Computed values

Task: estimate the r²SCAN result for a Ga atom (bonded to 4 O; 3.91 Å from the defect) at an O vacancy holding one H (charge -1; as H on metal; the missing O was bonded to 4 In; nearest metals In at 2.0 Å, In at 2.1 Å, In at 2.3 Å, In at 2.4 Å and In at 3.8 Å) in amorphous indium gallium oxide with an atomic In:Ga ratio of 1:1 (remark: such values missed their lab check; a learned potential made the glass; it may ionize in a larger cell; metals trap two of the electrons, and in HSE06 such forms are almost never as stable as charge +1).
Answer: quadrupole coupling C_Q of ⁷¹Ga -9.4 MHz and field-gradient asymmetry η 0.43

Task: estimate the r²SCAN result for a Ga atom (bonded to 4 O; 3.58 Å from the defect) at an O vacancy holding one H (charge -1; as H on metal; the missing O was bonded to 3 Ga and 1 Zn; nearest metals Ga at 1.6 Å, Ga at 1.7 Å, Ga at 2.3 Å, Zn at 2.6 Å and Ga at 3.4 Å) in amorphous gallium zinc oxide with an atomic Ga:Zn ratio of 5:1 (remark: not checked against measurements; a learned potential made the glass; metals trap two of the electrons; without the cell's charged background, about 0.2 eV higher per unit of positive charge; with the core hole its sign may differ).
Answer: initial-state Ga 1s binding-energy shift (relative to its element's mean in the defect-free film) 0.22 eV and initial-state Ga 1s binding-energy shift (relative to the same atom without the defect) 0.03 eV